InGaZnO4 (P2/m, monoclinic), vacancy–Sn complex (V_In–Sn_In), Ga and Zn ordered in rows, charge -2, on the In site with 6 O at 2.15 to 2.21 Å and the In site with 6 O at 2.17 to 2.23 Å, atom: O with 1 Zn at 1.92 Å, 1 Sn at 1.99 Å and 1 In at 2.11 Å, 2.0 Å from the defect
functional: HSE06 ΔSCF on r2SCAN geometries
remark: such values missed their lab check
O 1s XPS chemical shift vs. the equivalent site in the defect-free crystal: -0.94 eV
ΔE_B(O 1s) relative to the perfect-crystal O site average: -1.18 eV